Computed values

| crystal | space group | functional | mixing energy relative to Ba₃HfSn₂O₉ and Ba₃HfTi₂O₉ in the P3̄m1 structure [meV atom⁻¹] |
|---|---|---|---|
| Ba₃HfTiSnO₉ | #156 | vdW-DF-cx | -3.519 |